DFT results

Task: estimate the GGA-PBEsol result for Ga_In in InPd6Cr [Pmmm] (1 of 4 replaced).
Answer: average DOS within approximately ±0.4 eV of the Fermi level 0.937 states/eV per atom, total spin moment per cell 0.000 μB and largest single-site spin moment (m_max) 2.803 μB

Q: What does optPBE-vdW give for the (10-10) surface of Fe2Yb [P63/mmc] (thickness t = 8.6 Å) (remark: 4f moments left out)?
A: The average DOS within approximately ±0.2 eV of the Fermi level is 1.238 states/eV per atom, the spin polarization around the Fermi energy is -23.82 % and the largest single-site spin moment (m_max) is 2.354 μB.

Task: estimate the BEEF-vdW result for Ta3Nb3W [Cm] (remark: doubtful: it includes the strain energy of another functional's geometry).
Answer: formation energy 0.0 eV per atom

Q: What does GGA-PBEsol give for Sc3NiZn2 [Cmmm]?
A: The lowest q = 0 optical phonon frequency ν_opt (minus sign if imaginary) is 25.65 cm^-1.

Q: What does HSE06@PBE give for ZnCdSe4 [P21/c]?
A: The calculated band gap is 1.5 eV.

Task: estimate the r²SCAN result for Ta_In in rock-salt indium phosphide [Fm-3m] (1 of 16 replaced).
Answer: substitution energy -0.8 eV

Q: What does r²SCAN give for the (11-20) surface of Os2SrO6 [P-31m] (thickness t = 10.6 Å) (remark: doubtful: the cells may differ in a second way, such as a distortion that only some of them made, so their differences needn't come from the stated change)?
A: The IP is 4.7 eV.

Task: estimate the r²SCAN result for Sn_In in InNi4Zr [F-43m] (25% Sn doping).
Answer: average DOS within approximately ±0.4 eV of the Fermi level 0.814 states/eV per atom

Q: What does r²SCAN give for a sheet of Sb2STe2?
A: The cell parameter a is 4.161 Å, the length of lattice vector b is 7.359 Å and the out-of-plane distance between the outermost atoms is 7.543 Å.

Q: What does mBEEF give for Bi_Zr in cubic magnesium hexafluorozirconate (1 of 4 replaced) (remark: doubtful: it includes the strain energy of another functional's geometry)?
A: The substitution energy is 9.9 eV.

Task: estimate the HSE result for In5LiS4Se4 [P-42m].
Answer: calculated band gap 2.2 eV

Task: estimate the GGA-PBEsol result for BiNiSrBaO6 [I-4m2].
Answer: average DOS within approximately ±0.4 eV of the Fermi level 0.578 states/eV per atom and Ba2NiBiO6–Sr2NiBiO6 mixing energy (Fm-3m endmembers as reference) 4.723 meV atom⁻¹

Q: What does GGA-PBEsol give for neutral Mg_Cd in ZnCdMgS3 [Cm] (36-atom cell, chemical potentials of the pure elements)?
A: The E_form is -1.5 eV.

Q: What does GGA-PBEsol give for NbTa8 [I4/mmm]?
A: The elastic stiffness coefficient c33 is 286.0 GPa, the elastic stiffness coefficient c44 is 69.25 GPa, the Voigt-Reuss-Hill Poisson ratio ν_VRH is 0.356, the polycrystalline longitudinal sound velocity is 4.254 km/s, the isotropic aggregate VS is 2.013 km/s and the elastic Debye temperature θD is 258.9 K.

Task: estimate the HISS result for the (010) surface of HfTiMo2N4 [C2/m] (5.8 Å film).
Answer: average DOS within approximately ±0.2 eV of the Fermi level 0.232 states/eV per atom

Task: estimate the vdW-DF2 result for Br substituting for Cl in trigonal Na3InCl6 [P-31c] (1 in 24).
Answer: calculated maximum gap around the Fermi energy 3.373 eV and calculated E_gap (HOMO-LUMO) 3.373 eV

Task: estimate the HISS result for Ga7Ni5Sc [Imm2] (remark: doubtful: the average over energy may be far from the value at the Fermi level itself, and can even change the other way).
Answer: average DOS within approximately ±0.4 eV of the Fermi level 0.312 states/eV per atom

Q: What does GGA-PBEsol give for the (11-20) surface of Cu3Co [P-6m2] (thickness t = 7.5 Å) (remark: doubtful)?
A: The spin polarization around the Fermi energy is -44.29 %.

Task: estimate the HSE result for neutral V_Al (next to 8 Ag and 4 Al) in Al3CuAg4 [P2/m] (32-atom cell, chemical potentials of the pure elements) (remark: doubtful: it includes the strain energy of another functional's geometry).
Answer: E_form 0.4 eV

Task: estimate the GGA-PBEsol result for a neutral B-on-Al antisite in NdAl3B4O12 [R32] (40-atom cell).
Answer: total spin moment per cell 6 μB and largest single-site spin moment (m_max) 2.889 μB

Q: What does CAM-B3LYP give for Al2HgTe4 [I-4]?
A: The calculated maximum gap around the Fermi energy is 4.570 eV and the calculated E_gap (HOMO-LUMO) is 4.570 eV.

Task: estimate the GGA-PBEsol result for neutral V_Cs (site 2 of 2) in LiNa3Cs2As2 [Pm] (32-atom cell, chemical potentials of the pure elements).
Answer: E_form 1.5 eV

Q: What does GGA-PBEsol give for neutral Cu_i in Zn2HgCdTe4 [Amm2] (32-site supercell)?
A: The calculated maximum gap around the Fermi energy is 0.274 eV and the calculated E_gap (HOMO-LUMO) is 0.000 eV.

Q: What does BEEF-vdW give for Bi_Sn (next to 6 S) in SnNbS3Se [P3m1] (1 of 6 replaced)?
A: The average DOS within approximately ±0.4 eV of the Fermi level is 0.438 states/eV per atom.